[DFT (r2SCAN)] Sr2NiCu in P6_3/mmc: lattice parameter along the a axis = 4.195 Å, unit-cell edge length c = 15.73 Å, calculated density = 4.120 g/cc, mean NN distance = 2.774 Å, shortest nearest-neighbor distance = 2.422 Å